Si4O5N2 in the amorphous state, one NO molecule by PBE0-D3(BJ) on r²SCAN+rVV10 geometries (remark: not checked against measurements; a learned potential made the glass; the search can miss sites where the gas takes an electron or reacts; in some cells a structure isn't fully relaxed) -> solution energy at the lowest site (from the free gas, negative if bound, median over 5 cells) -0.21 eV